AlN(101̄0) with one NH₂ on each surface Al atom and one H on each surface N atom, surface N atom (bonded to H and Al, and to Al of the adsorbate; accepting an H bond from N; 0.2 Å below the adsorbate-free surface's top heavy atom) beside the adsorbed product of the step N-H* + N-AlEt2* → (N)2AlEt* + C2H6 (earlier: AlEt3 monomer binds at N-H and loses Et as C2H6), surface coverage 1.08 nm⁻² by PBEsol ΔSCF on r2SCAN+rVV10 geometries (remark: its lab check passed, but had no case like this; the product may have lower forms) => N 1s XPS binding energy referred to the vacuum level of the surface before adsorption and calibrated to a single measured peak 400.84 eV, N 1s binding energy shift relative to the substrate peak -0.11 eV
adsorbed SO₂ on an unsupported MoS₂ monolayer, molecular adsorption, coverage 0.72 nm⁻² by RPBE-D3//r2SCAN+rVV10 (remark: not checked against measurements) => ΔE_ads (negative means binding) -0.23 eV
the gas-phase dissociation OCH2CF3 → CF3 + HCHO, parent molecule: 2,2,2-trifluoroethoxyl radical by CCSD(T)//ωB97X-D3(BJ) (remark: not checked against measurements) => dissociation energy at 0 K 0.77 eV
Cl-covered Si(110), reaction SiH2(g) + Cl* → SiH2Cl* (insertion in a surface bond) at a surface Si atom, 1.25 nm² cell by r2SCAN+rVV10 (remark: includes the strain of a crowded layer) => R(Si-Si) in the transition-state geometry, new bond 3.12 Å, d(Si–Cl) at the TS (bond formed) 2.37 Å, TS bond length of the Si–Cl bond that is cleaved 2.11 Å, lower bound on the imaginary vibrational wavenumber of the transition state 111 1/cm
TiSi₂ in Fddd, #70, interstitial H diffusion by r2SCAN+rVV10 on rescaled r2SCAN geometries (remark: not checked against measurements) => 3D migration energy barrier E_m without zero-point correction 0.47 eV, activation energy for three-dimensional migration including r2SCAN zero-point energy 0.44 eV
aqueous [TiO(C2H4NO2)(OH)3(H2O)]²⁻, distorted octahedral, singlet, ligand bound by 1 amine N; ligand, in any protonation state: glycinate by B3LYP-D4/C-PCM with no outer waters => O–H bond length for the most positively charged H 0.968 Å, E_ZPE 353.3 kJ mol⁻¹, Ti coordination number 6
amorphous In-Ga-Zn-O (In:Ga:Zn = 5:1:6), O atom (bonded to 1 In, 1 Ga and 1 Zn at 1.88 to 2.15 Å), defect-free, melt-quenched sample 4 by r2SCAN with semicore states (remark: such values missed their lab check; a learned potential made the glass; the sign means little, as η is near 1) => electric quadrupole coupling constant C_Q of the O-17 nucleus 4.57 MHz
the reaction CH2CH(O)CHCH* + O* → CH2CH(O)CHC* + OH* on Ir(111) by non-spin-polarized r2SCAN+rVV10//rev-vdW-DF2 (remark: the same calculation in rev-vdW-DF2 missed its lab check; these minima needn't be the lowest) => forward activation energy from the local minimum immediately preceding the transition state 1.165 eV, reverse barrier from the local minimum just after the transition state 1.011 eV